Calculated properties

Within r2SCAN, intermetallic GdMnAl₄ (Pmma, No. 51) (remark: metallic, and in good metals electrons carry most of the heat) is found to have an average sound velocity vm of 3.99 km s⁻¹, a longitudinal sound velocity along the fastest direction of 6.26 km s⁻¹, a minimum sound velocity over all directions of 3.17 km s⁻¹, an acoustic impedance Z (polycrystal) of 29.3 MRayl and a minimum lattice thermal conductivity at 300 K (Cahill model) of 0.94 W/m·K.

Within r2SCAN, SrAgAsO₄ (Cmcm, No. 63) is found to have an average sound velocity vm of 2.42 km s⁻¹, a longitudinal sound velocity along the fastest direction of 5.29 km s⁻¹, a minimum sound velocity over all directions of 1.49 km s⁻¹, an acoustic impedance Z (polycrystal) of 25.0 MRayl and a minimum lattice thermal conductivity at 300 K (Cahill model) of 0.76 W/m·K.

Within r2SCAN+rVV10, ordered CdTe₀.₅S₀.₅ (P4̄m2, No. 115) is found to have an average sound velocity vm of 1.80 km s⁻¹, a longitudinal sound velocity along the fastest direction of 3.82 km s⁻¹, a minimum sound velocity over all directions of 1.23 km s⁻¹, an acoustic impedance Z (polycrystal) of 19.5 MRayl and a minimum lattice thermal conductivity at 300 K (Cahill model) of 0.38 W/m·K.

Within r2SCAN+rVV10, Ruddlesden-Popper Ba2ZrO4 (I4/mmm) is found to have an average sound velocity vm of 3.49 km s⁻¹, a longitudinal sound velocity along the fastest direction of 6.25 km s⁻¹, a minimum sound velocity over all directions of 2.71 km s⁻¹, an acoustic impedance Z (polycrystal) of 35.0 MRayl and a minimum lattice thermal conductivity at 300 K (Cahill model) of 0.91 W/m·K.

Within r2SCAN+rVV10, La₂ZrO₅ (lanthanum zirconium oxide) (Pnma, No. 62) is found to have an average sound velocity vm of 3.41 km s⁻¹, a longitudinal sound velocity along the fastest direction of 6.23 km s⁻¹, a minimum sound velocity over all directions of 2.73 km s⁻¹, an acoustic impedance Z (polycrystal) of 33.2 MRayl and a minimum lattice thermal conductivity at 300 K (Cahill model) of 0.91 W/m·K.

Ag₈Bi₇MoF₃₂ (silver bismuth molybdenum fluoride) (C2/m, No. 12) was studied in r2SCAN, where its average sound velocity vm equals 2.07 km s⁻¹, its longitudinal sound velocity along the fastest direction equals 4.25 km s⁻¹, its minimum sound velocity over all directions equals 1.53 km s⁻¹, its acoustic impedance Z (polycrystal) equals 26.7 MRayl and its minimum lattice thermal conductivity at 300 K (Cahill model) equals 0.65 W/m·K.

iron diboride (Pnma, No. 62) was studied in r2SCAN, where its average sound velocity vm equals 7.15 km s⁻¹, its longitudinal sound velocity along the fastest direction equals 11.30 km s⁻¹, its minimum sound velocity over all directions equals 6.08 km s⁻¹, its acoustic impedance Z (polycrystal) equals 63.6 MRayl and its minimum lattice thermal conductivity at 300 K (Cahill model) equals 1.94 W/m·K.

Na₂AgSb (sodium silver antimonide) (Cmcm, No. 63) was studied in r2SCAN, where its average sound velocity vm equals 2.14 km s⁻¹, its longitudinal sound velocity along the fastest direction equals 3.99 km s⁻¹, its minimum sound velocity over all directions equals 1.48 km s⁻¹, its acoustic impedance Z (polycrystal) equals 14.8 MRayl and its minimum lattice thermal conductivity at 300 K (Cahill model) equals 0.45 W/m·K.

MgCd₂₄Be₇Se₃₂ (magnesium cadmium beryllium selenide) (P4̄3m, No. 215) was studied in r2SCAN+rVV10, where its average sound velocity vm equals 2.11 km s⁻¹, its longitudinal sound velocity along the fastest direction equals 4.17 km s⁻¹, its minimum sound velocity over all directions equals 1.49 km s⁻¹, its acoustic impedance Z (polycrystal) equals 21.4 MRayl and its minimum lattice thermal conductivity at 300 K (Cahill model) equals 0.48 W/m·K.

Within r2SCAN, diyttrium tritelluride (Fddd, No. 70) is found to have an average sound velocity vm of 2.26 km s⁻¹, a longitudinal sound velocity along the fastest direction of 3.82 km s⁻¹, a minimum sound velocity over all directions of 1.84 km s⁻¹, an acoustic impedance Z (polycrystal) of 18.2 MRayl and a minimum lattice thermal conductivity at 300 K (Cahill model) of 0.38 W/m·K.

CdGaSbTe (Pmn2₁, No. 31) was studied in r2SCAN+rVV10, where its average sound velocity vm equals 2.15 km s⁻¹, its longitudinal sound velocity along the fastest direction equals 3.92 km s⁻¹, its minimum sound velocity over all directions equals 1.45 km s⁻¹, its acoustic impedance Z (polycrystal) equals 21.0 MRayl and its minimum lattice thermal conductivity at 300 K (Cahill model) equals 0.41 W/m·K.

Within r2SCAN, Zn₃WN₄ (zinc tungsten nitride) (Pmn2₁, No. 31) is found to have an average sound velocity vm of 3.35 km s⁻¹, a longitudinal sound velocity along the fastest direction of 6.09 km s⁻¹, a minimum sound velocity over all directions of 2.83 km s⁻¹, an acoustic impedance Z (polycrystal) of 43.1 MRayl and a minimum lattice thermal conductivity at 300 K (Cahill model) of 1.07 W/m·K.

KScO2 (R-3m) was studied in r2SCAN+rVV10, where its average sound velocity vm equals 4.93 km s⁻¹, its longitudinal sound velocity along the fastest direction equals 8.28 km s⁻¹, its minimum sound velocity over all directions equals 3.75 km s⁻¹, its acoustic impedance Z (polycrystal) equals 27.3 MRayl and its minimum lattice thermal conductivity at 300 K (Cahill model) equals 1.28 W/m·K.

Within r2SCAN, TiAl₂Si (titanium aluminum silicide) (I4̄m2, No. 119) (remark: metallic, and in good metals electrons carry most of the heat) is found to have an average sound velocity vm of 5.81 km s⁻¹, a longitudinal sound velocity along the fastest direction of 9.11 km s⁻¹, a minimum sound velocity over all directions of 4.63 km s⁻¹, an acoustic impedance Z (polycrystal) of 31.3 MRayl and a minimum lattice thermal conductivity at 300 K (Cahill model) of 1.33 W/m·K.

Ba₂CrMoO₆ (barium chromium molybdenum oxide) (Fm3̄m, No. 225) was studied in r2SCAN (remark: metallic, and in good metals electrons carry most of the heat), where its average sound velocity vm equals 4.29 km s⁻¹, its longitudinal sound velocity along the fastest direction equals 6.86 km s⁻¹, its minimum sound velocity over all directions equals 3.67 km s⁻¹, its acoustic impedance Z (polycrystal) equals 45.6 MRayl and its minimum lattice thermal conductivity at 300 K (Cahill model) equals 1.21 W/m·K.

Within r2SCAN, La₈Ir₂₄Ga₁₅As (lanthanum iridium gallium arsenide) (Cmm2, No. 35) (remark: metallic, and in good metals electrons carry most of the heat) is found to have an average sound velocity vm of 2.92 km s⁻¹, a longitudinal sound velocity along the fastest direction of 4.92 km s⁻¹, a minimum sound velocity over all directions of 2.54 km s⁻¹, an acoustic impedance Z (polycrystal) of 64.1 MRayl and a minimum lattice thermal conductivity at 300 K (Cahill model) of 0.76 W/m·K.